Simulation summary

r²SCAN+rVV10 predicts that the reaction MoO2Cl2 → MoO2Cl(H)* + Cl* (addition of the surface's O-H to its oxo ligand, with what it took from the surface in brackets, in which further bonds part too) on aminated monoclinic HfO2(001), with 3.8 bridging NH2 and 3.8 bridging OH per nm² (1.06 nm² cell) (remark: the saddle may be that of another motion; the slab has a lower form) has a partial charge of the reacting H atom at the transition state from Bader analysis of 0.61 e and a partial charge of the reacting Mo atom at the transition state from Bader analysis of 2.64 e.